DFT results

Zr2S (P63/mmc) | r²SCAN | bulk resistivity at room temperature: 51 micro-ohm cm
hexagonal CaRhHgH (P-6m2) | r²SCAN | bulk resistivity at room temperature: 11 micro-ohm cm
tetragonal ZrCuSiP (P4/nmm) | PBEsol | bulk resistivity at room temperature: 16 micro-ohm cm
hexagonal ZrOsP (P-62m) | PBEsol | bulk resistivity at room temperature: 170 micro-ohm cm
half-Heusler MgNiSb | r²SCAN | bulk resistivity at room temperature: 9 micro-ohm cm
tetragonal Ir2TaAl (I4/mmm) | r²SCAN | bulk resistivity at room temperature: 25 micro-ohm cm
cubic Tb3InN (Pm-3m) | PBEsol | bulk resistivity at room temperature: 24 micro-ohm cm
Ni2Po2Cl (R-3m) | PBEsol | bulk resistivity at room temperature: 26 micro-ohm cm
Sc2NH2 (P-3m1) | r²SCAN | bulk resistivity at room temperature: 26 micro-ohm cm
tetragonal HfSiTe (P4/nmm) | PBEsol | bulk resistivity at room temperature: 16 micro-ohm cm
trigonal LaYBr2 (P-3m1) | PBEsol | bulk resistivity at room temperature: 26 micro-ohm cm
rhombohedral Ba3Hg4Te (R-3m) | PBEsol | bulk resistivity at room temperature: 107 micro-ohm cm
hexagonal YPt2In (P6_3/mmc) | PBEsol | bulk resistivity at room temperature: 22 micro-ohm cm
cubic Sc3TlN (Pm-3m) | PBEsol | bulk resistivity at room temperature: 20 micro-ohm cm
cubic Sc3BSb (Pm-3m) | r²SCAN | bulk resistivity at room temperature: 37 micro-ohm cm
Lu2IrH2 (I4/mmm) | PBEsol | bulk resistivity at room temperature: 9 micro-ohm cm